Calculated properties

[SCAN] Sc6SnGeN (F-43m): theoretical band-gap energy = 0.00 eV